DFT results

When a P4mm BaTiO3(001) ferroelectric capacitor with SrO-terminated SrRuO3(001) top and bottom electrodes in short circuit (film: 17 cation layers, termination: TiO2, biaxial strain: -1%, electrodes: SrRuO3 (cubic perovskite) strained to the film, model: abrupt single-domain) is calculated with PBEsol on r2SCAN+rVV10 geometries (remark: not checked against measurements; sensitive to spin; a band edge is near the Fermi level in r2SCAN+rVV10, so carriers may spill into the film), the out-of-plane electric field in the film (negative if it opposes the polarization) is -2.7 MV/cm.

When a ferroelectric o-phase (Pca21) Hf0.5Zr0.5O2 (001) layer between two grounded W (110) contacts (film: ordered alloy of 8 cation planes, electrodes: bcc W strained to the film, interfaces: abrupt, single domain, P reference: cubic fluorite, added F at top interface: 1/2 per outermost cation, P direction: toward top interface) is calculated with TASK on r2SCAN+rVV10 geometries (remark: not checked against measurements), the out-of-plane electric field in the film (negative if it opposes the polarization) is 1.8 MV/cm.

We ran RPBE on r2SCAN+rVV10 geometries on FE ZrO2(111) (Pca2_1) between Si-terminated CoSi2(111) plates with no voltage across them (6 cation layers thick, fluorite-type CoSi2 strained to match the film, abrupt interfaces, single domain, polarization relative to cubic fluorite) (remark: not checked against measurements) and found that its out-of-plane electric field in the film (negative if it opposes the polarization) is 0.6 MV/cm.

When the NbN/o-Hf0.5Zr0.5O2/NbN stack in short circuit ((001)-oriented Pca2_1 film, Nb-terminated (111) electrodes) (tFE = 8 cation layers, ordered cations, B1-NbN strained to the FE lattice, abrupt monodomain model, P vs. cubic fluorite) is calculated with TASK on r2SCAN+rVV10 geometries (remark: not checked against measurements; an electrode reconstructed), the out-of-plane electric field in the film (negative if it opposes the polarization) is -4.5 MV/cm.

When a short-circuited capacitor of tetragonal P4mm PbTiO3(001) with Ni-terminated NiAl(001) electrodes (ferroelectric thickness 17 cation layers, TiO2 terminal planes, CsCl-structure NiAl contacts strained to match the film, ideally abrupt interfaces, one domain) is calculated with r2SCAN+rVV10 (remark: not checked against measurements; carriers spilled into the film in r2SCAN+rVV10, so barriers and fields reflect a pinned band edge, not the interface), the out-of-plane electric field in the film (negative if it opposes the polarization) is -3.5 MV/cm.

We ran r2SCAN+rVV10 on a hexagonal wurtzite Al0.75Sc0.25N(0001) slab between the Ta-terminated (111) surfaces of two TaN electrodes shorted together (thickness = 8 cation planes, lower-concentration cation in ordered zigzag chains, misfit strain applied to the rock-salt TaN electrodes, abrupt interfaces and a single domain assumed) (remark: not checked against measurements; an electrode reconstructed) and found that its out-of-plane electric field in the film (negative if it opposes the polarization) is 1.4 MV/cm.

When a shorted capacitor of wurtzite AlN (0001) between VN(001) electrodes (8 cation planes thick, rock-salt VN strained to fit the film, abrupt single-domain model) is calculated with PBEsol on r2SCAN+rVV10 geometries (remark: not checked against measurements; the electrode is strained by up to 7.3%; an electrode reconstructed; sensitive to spin), the out-of-plane electric field in the film (negative if it opposes the polarization) is 0.7 MV/cm.

We ran r2SCAN+rVV10 on a shorted capacitor of tetragonal (P4mm) PbTiO3 (001) between Rh(001) electrodes (17 cation planes thick, ending in PbO, fcc Rh strained to fit the film, abrupt single-domain model) (remark: not checked against measurements) and found that its out-of-plane electric field in the film (negative if it opposes the polarization) is -0.7 MV/cm.